## TaW2N3 (Amm2)
MACE-MPA-0 (machine-learned potential) results
volume: 10.2 Å³/atom

## Sn3Nb3C4Ge2 (P3m1)
rev-vdW-DF2 results
formation energy: 0.49 eV atom⁻¹

## PdNiSi2 (Pmn21), +2.4% uniaxial strain along [010]
DFT (PBEsol) results
volume: 13.3 Å³/atom

## AgCuCd (Imma), uniaxial strain ∥ [001]: +1.5%
DFT (LDA) results
computed band gap: 0.00 eV

## In2Te3, freestanding sheet
MACE-MPA-0 (machine-learned potential) results
lowest ω_opt(Γ) (< 0 if imaginary): -48.70 cm-1

## Ge3Si (P63mc), -0.8% biaxial strain in the (0001) plane
Tersoff (force field) results
volume: 21.7 Å³/atom

## ZnTe (P3m1)
GLLB-SC results
direction-averaged hole mass m_h (harmonic mean): 0.220 m0
measured: ZnTe (zincblende, F-43m): hole mass = 0.68 m_e (300 K)

## Ag2Nb8O21 (C2/m)
HSE06@PBE results
computed minimum direct band gap: 3.756 eV

## RhCu3 (R-3m)
DFT (r2SCAN) results
near-Fermi-level density of states (DOS, window half-width ≈ 0.2 eV): 0.678 states/eV per atom
⟨v_F⟩: 4.330 10⁵ m/s

## Al2InGaO6 (R3), on the lattice of Sc2InGaO6
DFT (r2SCAN) results
computed band gap: 2.65 eV

## ordered NiGe0.25Si0.75 (Pm), biaxial ε_∥ = +1.2%, (001) plane
DFT (PBEsol) results
volume: 12.3 Å³/atom

## La5Pb3C (P63/mcm)
DFT (PBEsol) results
volume: 29.7 Å³/atom